Computed values

## the reaction SiH2I2* → SiH2I* + I* on Mo(111)
rev-vdW-DF2 results
remark: this method missed its lab check; it probably has a faster way to split; no saddle, as the path falls straight to the products; a reactant or product has no intact minimum; further bonds break past the saddle
E_max(proposed path) − E(adsorbed reactant): 0.24 eV
maximum energy along the proposed reaction path, relative to the gas-phase reactant: -1.03 eV